DFT results

cyclo[C(CHCH<sub>2</sub>)CHCHCHCH]* + O* → cyclo[C(CHCH)CHCHCHCH]* + OH* on Co(0001) by RPBE//rev-vdW-DF2 (remark: not checked against measurements) => reaction energy with each species adsorbed separately 0.31 eV
NbCl<sub>5</sub> (C2/m, no. 12) by optB88-vdW//rev-vdW-DF2 (remark: not checked against measurements; has imaginary modes) => harmonic-phonon reaction enthalpy for formation from solid Nb and Cl<sub>2</sub> gas (298 K, 1 bar) -1.509 eV per atom